First-principles data

compound	theory	remark	energy of the quartet relative to the doublet [kJ/mol]
gaseous CoCl2(CO)3	r²SCAN-D4//ωB97X-D3(BJ)	-	79.7
gaseous Rh(OOH)F5	r²SCAN-D4//ωB97X-D3(BJ)	spin-contaminated; a ground state's spin is unsure; a species has a lower, rearranged form	-3.6
gaseous Rh(CH3S)F5	PW6B95-D3(BJ)//ωB97X-D3(BJ)	spin-contaminated; a ground state's spin is unsure; a species has a lower, rearranged form	0.9